First-principles data

According to LDA+SOC, TiMoSi₃C₅ [P3m1, no. 156] has a D(E) averaged from about 0.2 eV below to about 0.2 eV above EF of 0.322 states/eV per atom. According to DFT (PBEsol), AgCaScF6 [P3] has a CBM effective mass of 0.68 m0. According to rMS-RPBEl, HfZrIn [P4/nmm, no. 129] has a ΔHf of -0.18 eV/atom. At the DFT (LDA) level, SnGe₂Si₃N₈ [R3̄m, no. 166] shows an incompressibility of 253 GPa. At the DFT (PBEsol) level, Nb₂Mo₅W [I4/mmm, no. 139] shows a ΔHf of -0.09 eV/atom. At the DFT (LDA) level, Ba₂SrZnS₄ [Cmmm, no. 65] shows a CBM effective mass of 0.21 m0. According to DD-RSH-CAM, MgY₄Se₇ [Cm, no. 8] has a computed Eg^dir of 2.221 eV. According to hybrid DFT (HSE06), Ba₂MgS₂Br₂ [I4/mmm, no. 139] (under biaxial strain of +2% in the (100) plane) has a computed Eg^dir of 3.672 eV. According to hybrid DFT (HSE06), AgCu2SbTe4 [I-42m] (+1.5% biaxial strain in the (110) plane, other dimensions held) (remark: doubtful) has a computed Eg^dir of 0.277 eV. At the DFT (r2SCAN) level, Sn₂CuIn [P4/mmm, no. 123] shows a mean atomic volume of 22.7 Å^3/atom. According to DFT (PBEsol), BaTiO3 [P21/m] has a wavenumber of the lowest-lying optical phonon at the Brillouin zone centre (negative if imaginary) of 49.59 cm^-1. According to DFT (PBEsol), AuCu₂Ag [Pmmm, no. 47] has a mean carrier speed at the Fermi energy of 10.20 10⁵ m/s, a Hill-averaged shear modulus GH of 40.28 GPa, a Hill Young's modulus EH of 111.1 GPa, a ħω_p (directional average) of 7.963 eV, a product of resistivity and electron mean free path, averaged over directions of 8.594 10⁻¹⁶ Ω m² and a Poisson's ratio (Hill) of 0.380. At the LAK level, Hg4Zn2S3Se3 [P3m1] (-1.5% biaxial strain in the (0001) plane) (remark: doubtful: so small a gap may close between the k-points) shows a computed band gap of 0.04 eV. According to BLYP, K₂AcSbSe₄ [P2/m, no. 10] has a computed band gap of 1.26 eV. According to hybrid DFT (HSE06), PtCu4 [I4/m] has a wavenumber of the lowest-lying optical phonon at the Brillouin zone centre (negative if imaginary) of 126.5 cm^-1. According to r²SCAN+SOC, Sc₄ZrZn [P4/mmm, no. 123] has a mean atomic volume of 22.6 Å^3/atom. At the DFT (LDA) level, Ge₅SSe₃Te [R3m, no. 160] ((0001) plane strained biaxially by +1%, remaining dimensions unchanged) (remark: doubtful: it relaxed to a cell whose proportions differ from the given one's by over 8%) shows an E(ε) − E(0) of 2.060 meV per atom and a mean in-plane stress (negative in compression) of 1.449 GPa. At the DFT (r2SCAN) level, YAg₄Al [F4̄3m, no. 216] (same cell size and shape as YAg₄In) shows a computed band gap of 0.00 eV. According to DFT (PBEsol), Co₂HfSi₂ [I4/mmm, no. 139] has an incompressibility of 207 GPa. According to DFT (PBEsol), Ti₂SiO₆ [C2, no. 5] has a mean atomic volume of 17.6 Å^3/atom. At the DFT (r2SCAN) level, PbCO₂Cl [C2/m, no. 12] (under biaxial strain of -1% in the (010) plane) shows a computed band gap of 3.27 eV. At the SCAN+rVV10 level, Co4Mn3Fe [Im-3m] shows a net spin moment of 2.17 μB per atom. According to hybrid DFT (HSE06), Sc3AlN4 [I4/mmm] (+1% biaxial strain in the (001) plane) has an a-axis lattice constant of 4.473 Å, a lattice parameter c of 8.670 Å, a mass density of 4.171 g cm⁻³, an average distance from each atom to its closest neighbor of 2.139 Å, a shortest bond length from Sc to its first coordination sphere of 2.168 Å and a maximum first-shell Sc–neighbour separation r_max of 2.266 Å. According to DFT (LDA), Ca₂CuZn₃ [R3̄m, no. 166] has a D(E) averaged from about 0.2 eV below to about 0.2 eV above EF of 0.560 states/eV per atom. According to hybrid DFT (HSE06), NiNb [P2₁/m, no. 11] has a computed band gap of 0.00 eV. At the r²SCAN+D3(BJ)-ATM level, Cd₈S₆TeSe [Pm, no. 6] shows a CBM effective mass of 0.14 m0. According to DFT (r2SCAN), Sc₂ZnAl₃ [R3̄m, no. 166] ((0001) plane strained biaxially by +1.5%, remaining dimensions unchanged) (remark: without LO-TO splitting) has a highest Γ-point phonon frequency of 423 cm^-1. According to DFT (r2SCAN), MgCd₄TeS₄ [Imm2, no. 44] (remark: doubtful) has an average ε∞ of 5.469 and a static refractive index n(0) averaged over directions of 2.339. According to DFT (PBEsol), CaMgY4O8 [Amm2] has a CBM effective mass of 0.89 m0. At the optPBE-vdW level, Co2P2SeS [P21] (remark: doubtful) shows a CBM effective mass of 5.03 m0. At the hybrid DFT (HSE06) level, Th₂N₂Se [P3̄m1, no. 164] shows a computed band gap of 2.31 eV. At the r²SCAN+SOC level, Nb₃TiC₂N₂ [Pmm2, no. 25] (same cell size and shape as Nb₃VC₂N₂) shows a computed band gap of 0.00 eV.